DFT results

compound; space group; system; functional; average volume per atom [Å^3/atom]
Mg2CdZnO4; I-42m; +1.6% biaxial strain in the (001) plane; DFT (r2SCAN); 12.9
Y2CoPtB; P4/mmm; (110) plane strained biaxially by +1.5%; MACE-MPA-0 (machine-learned potential); 18.9
YRhNiB2C; I-4m2; -; LAK; 11.8
Mg2Zn3SSe4; R3m; -; PET-OMat-S (machine-learned potential); 24.2